{"compound": "CsNa2CuS2", "space_group": "I4mm", "system": "neutral Cu vacancy, 30-atom cell", "method": "r²SCAN", "average outward displacement of the defect's nearest neighbors [Å]": 0.015, "maximum host-atom displacement Δr_max [Å]": 0.478}
{"compound": "trigonal Hf2Zr2S5Se3", "space_group": "P3m1", "system": "neutral S-site vacancy (site 2 of 5), 36-atom supercell", "method": "r2SCAN+D3(BJ)", "average outward displacement of the defect's nearest neighbors [Å]": 0.370, "maximum host-atom displacement Δr_max [Å]": 0.386}
{"compound": "monoclinic Ru2Pt5AgAl7", "space_group": "Cm", "system": "neutral Ru-site vacancy (site 1 of 2), 45-atom supercell", "method": "r²SCAN", "average outward displacement of the defect's nearest neighbors [Å]": -0.029, "maximum host-atom displacement Δr_max [Å]": 0.459}
{"compound": "monoclinic PbSnSeTe", "space_group": "P2/m", "system": "neutral antisite Pb on the Sn sublattice, 32-atom supercell", "method": "r²SCAN", "average outward displacement of the defect's nearest neighbors [Å]": 0.029, "maximum host-atom displacement Δr_max [Å]": 0.161}